Computed values

formula & space group & case & method & calculated largest gap near E$_{F}$ [eV] & calculated ε(lowest unoccupied) − ε(highest occupied) [eV] \\
\hline
RaSrCdSb$_{2}$ & Cmc2$_{1}$ & Bi on the Sb site (8-fold site), on 1 of 12 sublattice sites & DFT (r2SCAN) & 0.796 & 0.796 \\